Relaxed structures from a DFT study of SiHI2 adsorbed on Si-terminated tetragonal MoSi2(112) precovered with 3.6 (Cp) per nm²

They can include metastable forms and reference structures, such as a clean host or a free molecule. Learned potentials proposed many of the starting structures, and made any amorphous part.

A slab (C30H31I2Mo32Si81), relaxed in rev-vdW-DF2 with the first 64 atoms held:
176
Lattice="12.8556 0 0 -0.0108 12.8556 0 0 0 27.5" pbc="T T F"
Si 0.033 0.033 6
Si 6.461 0.033 6
Si 3.244 3.247 6
Si 9.672 3.247 6
Si 0.028 6.461 6
Si 6.456 6.461 6
Si 3.239 9.675 6
Si 9.667 9.675 6
Si 4.03 0.817 6.673
Si 10.458 0.817 6.673
Si 0.814 4.031 6.673
Si 7.242 4.031 6.673
Si 4.025 7.245 6.673
Si 10.453 7.245 6.673
Si 0.808 10.459 6.673
Si 7.236 10.459 6.673
Mo 1.63 1.631 7.321
Mo 8.058 1.631 7.321
Mo 4.841 4.845 7.321
Mo 11.269 4.845 7.321
Mo 1.624 8.059 7.321
Mo 8.052 8.059 7.321
Mo 4.836 11.273 7.321
Mo 11.263 11.273 7.321
Si 5.657 2.445 7.968
Si 12.085 2.445 7.968
Si 2.44 5.659 7.968
Si 8.868 5.659 7.968
Si 5.652 8.873 7.968
Si 12.079 8.873 7.968
Si 2.435 12.087 7.968
Si 8.863 12.087 7.968
Si 0.015 0.015 8.641
Si 6.443 0.015 8.641
Si 3.226 3.229 8.641
Si 9.654 3.229 8.641
Si 0.01 6.443 8.641
Si 6.438 6.443 8.641
Si 3.221 9.657 8.641
Si 9.649 9.657 8.641
Mo 4.042 0.829 9.289
Mo 10.47 0.829 9.289
Mo 0.826 4.043 9.289
Mo 7.253 4.043 9.289
Mo 4.037 7.257 9.289
Mo 10.465 7.257 9.289
Mo 0.82 10.471 9.289
Mo 7.248 10.471 9.289
Si 1.642 1.643 9.937
Si 8.069 1.643 9.937
Si 4.853 4.857 9.937
Si 11.281 4.857 9.937
Si 1.636 8.071 9.937
Si 8.064 8.071 9.937
Si 4.847 11.285 9.937
Si 11.275 11.285 9.937
Si 5.639 2.427 10.609
Si 12.066 2.427 10.609
Si 2.422 5.641 10.609
Si 8.85 5.641 10.609
Si 5.633 8.855 10.609
Si 12.061 8.855 10.609
Si 2.417 12.069 10.609
Si 8.845 12.069 10.609
Mo 3.23 3.23 11.248
Mo 6.426 6.446 11.244
Mo 9.649 9.656 11.242
Mo 0.015 0.007 11.252
Mo 6.444 0.013 11.266
Mo 9.638 3.22 11.278
Mo 0.014 6.437 11.265
Mo 3.223 9.652 11.258
Si 4.023 0.812 11.878
Si 10.447 0.808 11.887
Si 0.817 4.022 11.871
Si 7.248 4.023 11.88
Si 4.011 7.249 11.878
Si 10.454 7.253 11.881
Si 0.817 10.449 11.865
Si 7.22 10.462 11.891
Si 8.045 1.628 12.684
Si 4.834 4.856 12.733
Si 11.299 4.867 12.652
Si 8.068 8.065 12.74
Si 11.285 11.274 12.721
Si 1.642 1.626 12.795
Si 1.634 8.07 12.785
Si 4.845 11.271 12.776
Mo 5.615 2.432 13.127
Mo 12.043 2.413 13.106
Mo 2.416 5.619 13.142
Mo 8.847 5.648 13.109
Mo 12.055 8.851 13.121
Mo 8.846 12.042 13.137
Mo 2.418 12.053 13.126
Mo 5.621 8.83 13.152
Si 0.023 0.051 13.848
Si 3.268 3.236 13.836
Si 6.471 6.469 13.814
Si 9.748 9.683 13.824
Si 6.545 0.045 13.89
Si 9.873 3.46 13.936
Si 0.075 6.45 13.867
Si 3.247 9.679 13.868
Si 7.115 4.061 14.421
Si 0.697 10.526 14.446
Si 4.173 0.632 14.475
Si 10.375 0.783 14.469
Si 0.827 3.857 14.47
Si 4.021 7.108 14.505
Si 10.568 7.067 14.497
Si 7.408 10.134 14.489
C 9.419 3.127 15.778
C 9.683 1.649 16.127
C 7.936 3.437 16.088
H 2.716 0.247 16.287
H 10.109 3.822 16.288
H 9.752 8.379 16.252
C 3.78 0.544 16.381
C 0.957 3.727 16.404
C 10.215 7.377 16.395
H 12.296 9.983 16.384
C 0.476 10.365 16.371
C 7.399 2.124 16.531
H 8.291 6.188 16.505
H 6.403 6.67 16.534
C 4.173 7.091 16.475
H 1.619 8.412 16.503
C 8.348 1.169 16.559
H 1.305 1.482 16.578
H 1.979 4.108 16.562
H 4.225 8.168 16.711
H 6.357 1.979 16.813
C 5.408 6.338 16.814
H 4.526 11.289 16.784
H 8.17 0.155 16.89
H 10.466 1.511 16.889
C 0.737 2.346 16.901
H 7.818 4.222 16.852
C 1.484 9.415 16.898
Si 7.625 10.46 16.861
H 3.559 2.729 16.998
H 12.686 5.61 17.025
C 9.201 6.484 17.017
C 12.803 4.535 17.127
H 6.911 11.728 17.144
C 4.479 12.323 17.123
H 0.038 12.474 17.098
C 3.933 1.741 17.248
C 3.108 6.352 17.201
H 2.054 6.617 17.211
C 0.65 11.58 17.2
H 12.166 8.105 17.35
C 11.264 7.505 17.441
C 5.088 5.264 17.593
I 9.965 10.947 17.617
C 12.581 2.36 17.814
C 3.662 5.285 17.846
C 2.182 10.022 17.901
C 12.087 3.717 17.951
H 5.784 4.527 17.995
C 1.654 11.362 18.096
C 9.593 6.17 18.279
C 4.947 12.833 18.296
C 4.61 1.385 18.374
H 12.208 1.5 18.372
H 3.124 4.567 18.466
C 10.869 6.814 18.545
H 3.005 9.588 18.469
H 11.28 4.025 18.613
I 6.627 9.028 18.635
H 2.023 12.075 18.833
H 9.04 5.556 18.991
H 5.489 12.278 19.063
H 4.874 2.046 19.2
H 11.422 6.745 19.482

A slab (C30H31I2Mo32Si81), relaxed in rev-vdW-DF2 with the first 64 atoms held:
176
Lattice="12.8556 0 0 -0.0108 12.8556 0 0 0 27.5" pbc="T T F"
Si 0.033 0.033 6
Si 6.461 0.033 6
Si 3.244 3.247 6
Si 9.672 3.247 6
Si 0.028 6.461 6
Si 6.456 6.461 6
Si 3.239 9.675 6
Si 9.667 9.675 6
Si 4.03 0.817 6.673
Si 10.458 0.817 6.673
Si 0.814 4.031 6.673
Si 7.242 4.031 6.673
Si 4.025 7.245 6.673
Si 10.453 7.245 6.673
Si 0.808 10.459 6.673
Si 7.236 10.459 6.673
Mo 1.63 1.631 7.321
Mo 8.058 1.631 7.321
Mo 4.841 4.845 7.321
Mo 11.269 4.845 7.321
Mo 1.624 8.059 7.321
Mo 8.052 8.059 7.321
Mo 4.836 11.273 7.321
Mo 11.263 11.273 7.321
Si 5.657 2.445 7.968
Si 12.085 2.445 7.968
Si 2.44 5.659 7.968
Si 8.868 5.659 7.968
Si 5.652 8.873 7.968
Si 12.079 8.873 7.968
Si 2.435 12.087 7.968
Si 8.863 12.087 7.968
Si 0.015 0.015 8.641
Si 6.443 0.015 8.641
Si 3.226 3.229 8.641
Si 9.654 3.229 8.641
Si 0.01 6.443 8.641
Si 6.438 6.443 8.641
Si 3.221 9.657 8.641
Si 9.649 9.657 8.641
Mo 4.042 0.829 9.289
Mo 10.47 0.829 9.289
Mo 0.826 4.043 9.289
Mo 7.253 4.043 9.289
Mo 4.037 7.257 9.289
Mo 10.465 7.257 9.289
Mo 0.82 10.471 9.289
Mo 7.248 10.471 9.289
Si 1.642 1.643 9.937
Si 8.069 1.643 9.937
Si 4.853 4.857 9.937
Si 11.281 4.857 9.937
Si 1.636 8.071 9.937
Si 8.064 8.071 9.937
Si 4.847 11.285 9.937
Si 11.275 11.285 9.937
Si 5.639 2.427 10.609
Si 12.066 2.427 10.609
Si 2.422 5.641 10.609
Si 8.85 5.641 10.609
Si 5.633 8.855 10.609
Si 12.061 8.855 10.609
Si 2.417 12.069 10.609
Si 8.845 12.069 10.609
Mo 3.223 3.23 11.235
Mo 0.015 0.016 11.255
Mo 6.437 0.011 11.252
Mo 9.661 3.226 11.258
Mo 0.011 6.448 11.255
Mo 6.438 6.436 11.25
Mo 3.217 9.657 11.256
Mo 9.648 9.655 11.26
Si 0.807 4.029 11.832
Si 4.031 0.812 11.883
Si 10.444 0.814 11.87
Si 7.237 4.026 11.87
Si 4.01 7.244 11.873
Si 10.447 7.249 11.872
Si 7.235 10.445 11.872
Si 0.809 10.457 11.87
Si 1.631 1.63 12.707
Si 4.867 4.848 12.743
Si 11.261 4.864 12.745
Si 8.074 1.627 12.772
Si 1.641 8.062 12.78
Si 8.052 8.069 12.766
Si 4.843 11.265 12.754
Si 11.264 11.27 12.762
Mo 5.634 2.421 13.117
Mo 12.055 2.416 13.146
Mo 2.407 5.61 13.141
Mo 8.846 5.63 13.131
Mo 5.616 8.832 13.116
Mo 12.059 8.855 13.138
Mo 8.832 12.052 13.129
Mo 2.406 12.07 13.16
Si 0.054 0.025 13.839
Si 6.45 0.07 13.842
Si 3.284 3.261 13.799
Si 6.518 6.454 13.846
Si 9.701 3.233 13.855
Si 0.022 6.495 13.856
Si 3.273 9.68 13.863
Si 9.658 9.685 13.866
Si 0.785 3.977 14.306
Si 10.544 0.625 14.473
Si 3.861 0.904 14.512
Si 7.316 3.883 14.475
Si 4.173 6.966 14.464
Si 10.421 7.232 14.464
Si 0.814 10.389 14.468
Si 7.04 10.546 14.467
H 9.152 0.874 16.347
H 4.242 3.502 16.324
H 5.655 9.823 16.28
C 10.221 0.583 16.377
C 7.063 3.884 16.398
H 6.001 4.195 16.442
H 11.031 4.865 16.403
C 4.037 7.107 16.392
C 10.404 7.058 16.408
H 3.703 8.161 16.406
C 6.617 10.359 16.376
C 0.815 10.491 16.416
H 9.931 11.186 16.494
H 6.851 1.612 16.562
Si 3.691 2.135 16.602
H 9.327 6.916 16.583
H 12.601 10.38 16.645
H 2.017 6.092 16.698
H 1.491 8.35 16.736
C 11.22 5.87 16.778
H 8.017 8.611 16.824
H 1.049 12.725 16.752
C 7.307 2.523 16.948
C 1.701 9.405 16.884
C 1.46 11.728 16.895
C 10.395 12.069 16.926
H 5.753 12.396 16.914
I 1.282 2.838 17.038
C 3.041 6.219 17.046
H 6.197 7.461 17.018
H 7.91 5.844 17.145
C 7.654 9.593 17.119
C 6.479 11.619 17.148
H 11.047 2.533 17.197
C 7.913 4.762 17.229
C 5.268 6.928 17.2
C 10.995 8.168 17.191
H 10.616 9.187 17.178
C 11 1.45 17.29
C 2.769 9.964 17.538
C 2.621 11.4 17.539
C 12.185 6.265 17.66
C 12.038 7.685 17.923
C 8.198 2.62 17.973
H 3.591 9.429 18.016
H 3.322 12.09 18.002
C 11.181 12.145 18.034
C 8.58 4.008 18.145
H 0.086 5.625 18.112
C 3.628 5.611 18.113
C 5.009 6.05 18.209
C 8.069 10.333 18.183
C 7.341 11.591 18.201
C 11.559 0.676 18.261
H 8.579 1.794 18.572
H 12.673 8.259 18.596
H 11.498 11.311 18.662
H 3.157 4.898 18.789
H 9.281 4.378 18.893
H 8.835 10.046 18.903
H 7.463 12.373 18.95
I 4.441 1.691 18.971
H 5.719 5.714 18.965
H 12.193 1.023 19.077

A slab (C30H31I2Mo32Si81), relaxed in rev-vdW-DF2 with the first 64 atoms held:
176
Lattice="12.8556 0 0 -0.0108 12.8556 0 0 0 27.5" pbc="T T F"
Si 0.033 0.033 6
Si 6.461 0.033 6
Si 3.244 3.247 6
Si 9.672 3.247 6
Si 0.028 6.461 6
Si 6.456 6.461 6
Si 3.239 9.675 6
Si 9.667 9.675 6
Si 4.03 0.817 6.673
Si 10.458 0.817 6.673
Si 0.814 4.031 6.673
Si 7.242 4.031 6.673
Si 4.025 7.245 6.673
Si 10.453 7.245 6.673
Si 0.808 10.459 6.673
Si 7.236 10.459 6.673
Mo 1.63 1.631 7.321
Mo 8.058 1.631 7.321
Mo 4.841 4.845 7.321
Mo 11.269 4.845 7.321
Mo 1.624 8.059 7.321
Mo 8.052 8.059 7.321
Mo 4.836 11.273 7.321
Mo 11.263 11.273 7.321
Si 5.657 2.445 7.968
Si 12.085 2.445 7.968
Si 2.44 5.659 7.968
Si 8.868 5.659 7.968
Si 5.652 8.873 7.968
Si 12.079 8.873 7.968
Si 2.435 12.087 7.968
Si 8.863 12.087 7.968
Si 0.015 0.015 8.641
Si 6.443 0.015 8.641
Si 3.226 3.229 8.641
Si 9.654 3.229 8.641
Si 0.01 6.443 8.641
Si 6.438 6.443 8.641
Si 3.221 9.657 8.641
Si 9.649 9.657 8.641
Mo 4.042 0.829 9.289
Mo 10.47 0.829 9.289
Mo 0.826 4.043 9.289
Mo 7.253 4.043 9.289
Mo 4.037 7.257 9.289
Mo 10.465 7.257 9.289
Mo 0.82 10.471 9.289
Mo 7.248 10.471 9.289
Si 1.642 1.643 9.937
Si 8.069 1.643 9.937
Si 4.853 4.857 9.937
Si 11.281 4.857 9.937
Si 1.636 8.071 9.937
Si 8.064 8.071 9.937
Si 4.847 11.285 9.937
Si 11.275 11.285 9.937
Si 5.639 2.427 10.609
Si 12.066 2.427 10.609
Si 2.422 5.641 10.609
Si 8.85 5.641 10.609
Si 5.633 8.855 10.609
Si 12.061 8.855 10.609
Si 2.417 12.069 10.609
Si 8.845 12.069 10.609
Mo 3.223 3.229 11.235
Mo 0.015 0.016 11.255
Mo 6.437 0.011 11.252
Mo 9.661 3.226 11.259
Mo 0.011 6.448 11.255
Mo 6.438 6.436 11.25
Mo 3.217 9.657 11.256
Mo 9.648 9.655 11.26
Si 0.806 4.029 11.831
Si 4.03 0.812 11.883
Si 10.444 0.814 11.87
Si 7.238 4.026 11.87
Si 4.01 7.245 11.873
Si 10.448 7.249 11.872
Si 7.235 10.445 11.873
Si 0.808 10.457 11.87
Si 1.631 1.63 12.71
Si 4.867 4.848 12.742
Si 11.261 4.864 12.745
Si 8.073 1.627 12.772
Si 1.642 8.062 12.78
Si 8.053 8.069 12.765
Si 4.842 11.265 12.752
Si 11.263 11.27 12.762
Mo 5.634 2.422 13.117
Mo 12.055 2.416 13.146
Mo 2.407 5.61 13.14
Mo 8.846 5.631 13.131
Mo 5.617 8.832 13.116
Mo 12.059 8.855 13.138
Mo 8.832 12.053 13.13
Mo 2.406 12.069 13.16
Si 0.053 0.024 13.839
Si 6.45 0.07 13.842
Si 3.284 3.259 13.799
Si 6.518 6.456 13.845
Si 9.698 3.234 13.856
Si 0.023 6.494 13.855
Si 3.274 9.681 13.862
Si 9.658 9.685 13.866
Si 0.79 3.971 14.306
Si 10.537 0.634 14.474
Si 3.865 0.901 14.511
Si 7.308 3.893 14.473
Si 4.174 6.964 14.463
Si 10.423 7.23 14.465
Si 0.815 10.388 14.467
Si 7.042 10.544 14.468
H 4.243 3.502 16.333
H 5.654 9.838 16.285
C 10.22 0.59 16.381
H 9.149 0.871 16.354
C 7.053 3.903 16.396
H 5.987 4.196 16.438
H 11.042 4.861 16.394
C 4.022 7.107 16.388
C 10.411 7.052 16.407
H 3.666 8.154 16.39
C 6.621 10.365 16.378
C 0.819 10.493 16.416
H 9.953 11.189 16.493
H 6.876 1.63 16.581
Si 3.7 2.132 16.604
H 9.334 6.904 16.584
H 12.604 10.389 16.645
H 2.021 6.055 16.685
H 1.479 8.35 16.75
H 1.072 12.728 16.735
C 11.229 5.865 16.774
H 8.013 8.607 16.818
C 1.698 9.404 16.888
C 1.475 11.729 16.886
C 10.409 12.076 16.926
H 5.779 12.41 16.915
C 7.321 2.551 16.957
I 1.287 2.826 17.035
C 3.04 6.204 17.04
H 6.168 7.513 17.034
H 7.867 5.883 17.124
C 7.658 9.592 17.114
C 6.5 11.627 17.147
H 11.034 2.545 17.203
C 7.89 4.802 17.217
C 5.249 6.961 17.209
C 10.999 8.16 17.194
H 10.619 9.179 17.182
C 10.994 1.461 17.293
C 2.772 9.96 17.536
C 2.635 11.396 17.527
C 12.192 6.258 17.658
C 12.042 7.676 17.926
C 8.212 2.671 17.979
H 3.591 9.421 18.016
H 3.345 12.085 17.981
C 11.198 12.156 18.032
C 8.572 4.067 18.138
H 0.094 5.618 18.109
C 3.63 5.615 18.116
C 5 6.085 18.222
C 8.089 10.333 18.171
C 7.372 11.596 18.192
C 11.563 0.69 18.261
H 8.607 1.857 18.585
H 12.675 8.25 18.601
H 11.525 11.324 18.657
H 3.168 4.897 18.793
H 9.268 4.455 18.882
H 8.859 10.043 18.885
H 7.509 12.38 18.936
I 4.45 1.685 18.972
H 5.71 5.77 18.987
H 12.195 1.041 19.077

A slab (C30H31I2Mo32Si81), relaxed in rev-vdW-DF2 with the first 64 atoms held:
176
Lattice="12.8556 0 0 -0.0108 12.8556 0 0 0 27.5" pbc="T T F"
Si 0.033 0.033 6
Si 6.461 0.033 6
Si 3.244 3.247 6
Si 9.672 3.247 6
Si 0.028 6.461 6
Si 6.456 6.461 6
Si 3.239 9.675 6
Si 9.667 9.675 6
Si 4.03 0.817 6.673
Si 10.458 0.817 6.673
Si 0.814 4.031 6.673
Si 7.242 4.031 6.673
Si 4.025 7.245 6.673
Si 10.453 7.245 6.673
Si 0.808 10.459 6.673
Si 7.236 10.459 6.673
Mo 1.63 1.631 7.321
Mo 8.058 1.631 7.321
Mo 4.841 4.845 7.321
Mo 11.269 4.845 7.321
Mo 1.624 8.059 7.321
Mo 8.052 8.059 7.321
Mo 4.836 11.273 7.321
Mo 11.263 11.273 7.321
Si 5.657 2.445 7.968
Si 12.085 2.445 7.968
Si 2.44 5.659 7.968
Si 8.868 5.659 7.968
Si 5.652 8.873 7.968
Si 12.079 8.873 7.968
Si 2.435 12.087 7.968
Si 8.863 12.087 7.968
Si 0.015 0.015 8.641
Si 6.443 0.015 8.641
Si 3.226 3.229 8.641
Si 9.654 3.229 8.641
Si 0.01 6.443 8.641
Si 6.438 6.443 8.641
Si 3.221 9.657 8.641
Si 9.649 9.657 8.641
Mo 4.042 0.829 9.289
Mo 10.47 0.829 9.289
Mo 0.826 4.043 9.289
Mo 7.253 4.043 9.289
Mo 4.037 7.257 9.289
Mo 10.465 7.257 9.289
Mo 0.82 10.471 9.289
Mo 7.248 10.471 9.289
Si 1.642 1.643 9.937
Si 8.069 1.643 9.937
Si 4.853 4.857 9.937
Si 11.281 4.857 9.937
Si 1.636 8.071 9.937
Si 8.064 8.071 9.937
Si 4.847 11.285 9.937
Si 11.275 11.285 9.937
Si 5.639 2.427 10.609
Si 12.066 2.427 10.609
Si 2.422 5.641 10.609
Si 8.85 5.641 10.609
Si 5.633 8.855 10.609
Si 12.061 8.855 10.609
Si 2.417 12.069 10.609
Si 8.845 12.069 10.609
Mo 3.23 3.225 11.245
Mo 0.011 6.444 11.239
Mo 6.433 6.443 11.246
Mo 3.219 9.655 11.245
Mo 0.013 0.021 11.254
Mo 6.442 0.014 11.26
Mo 9.66 3.229 11.266
Mo 9.649 9.65 11.269
Si 0.796 4.038 11.837
Si 4.032 0.82 11.875
Si 10.454 0.816 11.859
Si 7.237 4.029 11.889
Si 4.017 7.238 11.863
Si 10.453 7.237 11.871
Si 0.804 10.444 11.864
Si 7.231 10.457 11.876
Si 1.641 1.618 12.722
Si 8.052 8.051 12.746
Si 4.845 11.258 12.721
Si 8.068 1.636 12.76
Si 4.842 4.85 12.758
Si 11.269 4.863 12.763
Si 1.638 8.07 12.772
Si 11.261 11.271 12.757
Mo 5.644 2.424 13.147
Mo 2.401 5.617 13.133
Mo 8.834 5.637 13.133
Mo 5.62 8.844 13.131
Mo 12.051 8.844 13.143
Mo 2.409 12.048 13.126
Mo 8.834 12.059 13.132
Mo 12.052 2.406 13.167
Si 0.043 0.028 13.839
Si 3.306 3.207 13.836
Si 6.433 6.475 13.818
Si 3.247 9.698 13.83
Si 6.486 0.037 13.851
Si 9.662 3.268 13.885
Si 0.05 6.484 13.851
Si 9.681 9.663 13.877
Si 0.91 3.875 14.28
Si 4.05 0.634 14.442
Si 10.421 0.761 14.439
Si 10.463 7.154 14.474
Si 3.913 7.272 14.467
Si 7.27 10.322 14.472
Si 0.737 10.476 14.464
Si 7.149 4.072 14.56
H 11.551 4.736 15.979
H 2.375 7.595 16.218
H 5.729 4.699 16.303
H 7.498 6.687 16.298
C 10.418 0.832 16.386
C 11.67 5.713 16.438
C 10.642 6.777 16.393
C 3.429 7.27 16.355
H 0.863 9.204 16.447
C 0.81 10.308 16.381
C 7.052 10.518 16.398
H 5.989 10.826 16.424
H 8.33 1.747 16.529
C 6.822 4.52 16.462
H 3.051 5.026 16.502
H 5.044 2.6 16.603
Si 4.156 1.419 16.663
C 9.397 1.854 16.71
H 9.626 6.449 16.664
H 11.421 10.575 16.702
H 7.998 12.553 16.675
H 10.202 12.646 16.666
H 12.643 0.916 16.772
C 11.684 1.416 16.85
C 7.41 5.805 16.928
H 2.967 10.814 16.929
C 3.502 5.908 16.951
H 6.761 8.358 17.037
C 12.427 10.816 17.037
C 7.975 11.513 16.981
C 1.91 10.953 17.142
C 12.732 6.155 17.19
C 11.206 7.86 17.218
H 4.316 9.195 17.203
C 7.325 9.275 17.16
C 10.032 2.94 17.257
C 4.168 8.124 17.317
C 11.439 2.659 17.36
H 0.798 5.607 17.392
H 10.687 8.787 17.428
I 2.082 2.47 17.54
H 9.562 3.872 17.557
H 6.63 2.603 17.726
C 6.939 3.641 17.665
C 12.439 7.482 17.678
H 12.171 3.35 17.77
C 8.731 10.912 17.943
C 4.199 5.974 18.118
C 8.318 9.523 18.06
C 12.781 11.611 18.082
C 7.755 5.702 18.241
C 1.375 11.694 18.15
C 4.614 7.348 18.341
H 0.239 8.073 18.317
I 5.073 0.027 18.521
H 9.502 11.388 18.55
C 7.452 4.36 18.699
H 4.43 5.135 18.774
H 8.735 8.81 18.771
H 12.1 12.136 18.751
H 8.189 6.49 18.855
H 1.932 12.262 18.892
H 5.205 7.691 19.19
H 7.632 3.982 19.705

A slab (C30H30Mo32Si80), relaxed in rev-vdW-DF2 with the first 64 atoms held:
172
Lattice="12.8556 0 0 -0.0108 12.8556 0 0 0 27.5" pbc="T T F"
Si 0.033 0.033 6
Si 6.461 0.033 6
Si 3.244 3.247 6
Si 9.672 3.247 6
Si 0.028 6.461 6
Si 6.456 6.461 6
Si 3.239 9.675 6
Si 9.667 9.675 6
Si 4.03 0.817 6.673
Si 10.458 0.817 6.673
Si 0.814 4.031 6.673
Si 7.242 4.031 6.673
Si 4.025 7.245 6.673
Si 10.453 7.245 6.673
Si 0.808 10.459 6.673
Si 7.236 10.459 6.673
Mo 1.63 1.631 7.321
Mo 8.058 1.631 7.321
Mo 4.841 4.845 7.321
Mo 11.269 4.845 7.321
Mo 1.624 8.059 7.321
Mo 8.052 8.059 7.321
Mo 4.836 11.273 7.321
Mo 11.263 11.273 7.321
Si 5.657 2.445 7.968
Si 12.085 2.445 7.968
Si 2.44 5.659 7.968
Si 8.868 5.659 7.968
Si 5.652 8.873 7.968
Si 12.079 8.873 7.968
Si 2.435 12.087 7.968
Si 8.863 12.087 7.968
Si 0.015 0.015 8.641
Si 6.443 0.015 8.641
Si 3.226 3.229 8.641
Si 9.654 3.229 8.641
Si 0.01 6.443 8.641
Si 6.438 6.443 8.641
Si 3.221 9.657 8.641
Si 9.649 9.657 8.641
Mo 4.042 0.829 9.289
Mo 10.47 0.829 9.289
Mo 0.826 4.043 9.289
Mo 7.253 4.043 9.289
Mo 4.037 7.257 9.289
Mo 10.465 7.257 9.289
Mo 0.82 10.471 9.289
Mo 7.248 10.471 9.289
Si 1.642 1.643 9.937
Si 8.069 1.643 9.937
Si 4.853 4.857 9.937
Si 11.281 4.857 9.937
Si 1.636 8.071 9.937
Si 8.064 8.071 9.937
Si 4.847 11.285 9.937
Si 11.275 11.285 9.937
Si 5.639 2.427 10.609
Si 12.066 2.427 10.609
Si 2.422 5.641 10.609
Si 8.85 5.641 10.609
Si 5.633 8.855 10.609
Si 12.061 8.855 10.609
Si 2.417 12.069 10.609
Si 8.845 12.069 10.609
Mo 6.447 0.014 11.245
Mo 3.224 3.229 11.25
Mo 0.018 0.021 11.254
Mo 9.662 3.227 11.257
Mo 0.008 6.449 11.259
Mo 6.434 6.437 11.257
Mo 3.218 9.66 11.259
Mo 9.649 9.659 11.267
Si 4.027 0.81 11.834
Si 0.816 4.02 11.839
Si 10.447 0.818 11.87
Si 7.225 4.038 11.865
Si 4.015 7.24 11.861
Si 10.452 7.251 11.877
Si 0.813 10.447 11.876
Si 7.231 10.456 11.869
Si 1.632 1.633 12.721
Si 11.25 4.862 12.71
Si 4.849 11.256 12.747
Si 11.259 11.264 12.724
Si 8.07 1.632 12.754
Si 4.855 4.843 12.79
Si 1.641 8.063 12.787
Si 8.047 8.062 12.756
Mo 5.63 2.4 13.126
Mo 2.406 5.624 13.135
Mo 8.841 5.633 13.138
Mo 5.619 8.836 13.122
Mo 2.405 12.06 13.149
Mo 8.843 12.062 13.148
Mo 12.048 2.414 13.157
Mo 12.057 8.865 13.161
Si 0.028 0.016 13.818
Si 6.495 0.014 13.83
Si 9.713 3.247 13.842
Si 3.243 3.26 13.855
Si 6.49 6.448 13.858
Si 12.847 6.506 13.855
Si 3.251 9.672 13.874
Si 9.659 9.694 13.87
Si 4.01 0.795 14.276
Si 0.694 4.07 14.28
Si 7.377 3.772 14.444
Si 10.518 0.672 14.498
Si 4.063 7.124 14.452
Si 10.353 7.274 14.475
Si 7.174 10.406 14.468
Si 0.781 10.468 14.518
C 6.998 3.716 16.35
H 5.984 4.152 16.281
H 1.492 6.914 16.323
H 5.691 10.784 16.269
C 10.434 0.974 16.413
C 3.773 7.035 16.421
C 10.286 7.294 16.423
C 6.741 10.443 16.375
H 1.217 0.219 16.451
H 9.367 1.269 16.498
C 0.995 10.805 16.47
H 6.371 1.533 16.57
H 11.378 3.041 16.58
C 2.427 6.448 16.623
H 9.194 7.354 16.581
H 6.388 8.2 16.555
H 10.623 5.054 16.68
H 3.929 8.075 16.738
C 1.655 12.111 16.686
H 12.816 10.713 16.831
C 11.345 2.018 16.946
C 6.981 2.354 16.947
C 10.946 6.062 16.93
H 10.789 9.452 16.924
C 4.691 6.031 16.993
C 6.867 9.084 16.967
C 1.969 9.822 16.987
H 8.168 5.529 17.068
H 5.764 6.173 17.101
C 11.036 8.4 17.059
H 1.774 8.759 17.054
H 10.247 11.665 17.096
H 7.69 12.374 17.114
C 7.923 4.48 17.216
C 2.566 5.201 17.166
C 2.901 11.901 17.209
C 10.752 12.621 17.216
C 7.562 11.303 17.257
H 1.758 4.5 17.379
C 3.968 4.943 17.403
C 3.099 10.481 17.396
H 3.632 12.673 17.454
C 11.981 6.425 17.741
C 12.031 7.874 17.828
H 3.993 10.025 17.823
C 12.108 1.477 17.936
H 4.371 4.039 17.861
C 7.814 2.34 18.027
C 7.691 9.153 18.05
C 11.743 0.081 18.106
C 8.413 3.654 18.183
C 8.122 10.529 18.229
H 12.665 5.748 18.252
H 12.752 8.437 18.421
H 0.019 1.996 18.513
H 8.013 1.486 18.675
H 7.997 8.318 18.681
H 12.193 12.258 18.825
H 9.141 3.922 18.948
H 8.797 10.872 19.012
